First-principles data

Ge2SiC (Pmn21), (100) surface, 7.7 Å film | GGA-PBEsol | average nearest-neighbor distance 2.064 Å | separation of the film's two opposite outermost atomic planes 7.875 Å | minimum nearest-neighbour distance 1.804 Å
ZrSnS2TeSe, 2D form | GGA-PBEsol | average nearest-neighbor distance 2.644 Å | distance between the outermost atomic planes 3.800 Å | a 7.360 Å | lattice parameter b 13.44 Å | mean interatomic distance between selenium and its 3 nearest neighbouring atoms 2.716 Å | mean interatomic distance between tellurium and its 3 nearest neighbouring atoms 2.894 Å
Hg2ZnSeTe2 (I-4m2), (100) surface, 6.7 Å thick film | GGA-PBE | average nearest-neighbor distance 2.674 Å | separation of the film's two opposite outermost atomic planes 5.040 Å | minimum nearest-neighbour distance 2.635 Å
BiInSe3 (P21/m), 2D form, thickness of 2 layers | PBE+D3(BJ) | average nearest-neighbor distance 2.773 Å | distance between the outermost atomic planes 16.14 Å | average layer-to-layer distance 9.369 Å
MnFe (P4/mmm), (110) surface, 8.6 Å thick film | GGA-PBEsol (remark: doubtful) | average nearest-neighbor distance 2.372 Å | separation of the film's two opposite outermost atomic planes 6.743 Å | minimum nearest-neighbour distance 2.345 Å
HfFeSe (F-43m), (110) surface, 4.1 Å thick film | GGA-PBEsol (remark: doubtful) | average nearest-neighbor distance 2.341 Å | separation of the film's two opposite outermost atomic planes 2.078 Å | minimum nearest-neighbour distance 2.308 Å
ordered PbSe0.5Te0.5 (R-3m), (11-20) surface, 4.5 Å thick film | GGA-PBE | average nearest-neighbor distance 2.906 Å | separation of the film's two opposite outermost atomic planes 2.391 Å | minimum nearest-neighbour distance 2.854 Å
Sc2InN3 (P-3m1), (10-10) surface, 5.6 Å thick film | GGA-PBEsol | average nearest-neighbor distance 2.029 Å | separation of the film's two opposite outermost atomic planes 4.477 Å | minimum nearest-neighbour distance 2.006 Å